First-principles data

[DFT-r2SCAN] Sr3Sn4 (Immm): Bader partial charge averaged over Sr sites = 1.36 e, Bader partial charge averaged over Sn sites = -1.02 e